- Ba3MgMn6Cu2As6Te2 (Imm2): r2SCAN formation energy -0.8 eV atom⁻¹
- Be1 P2 Zn1 (Pca21, orthorhombic): r2SCAN formation energy -0.2 eV atom⁻¹
- Co7Pt2B (Cmcm): r2SCAN formation energy -0.1 eV atom⁻¹
- Cu1 F5 Mg3 Sb1 (P21, monoclinic): r2SCAN+rVV10 formation energy -2.9 eV atom⁻¹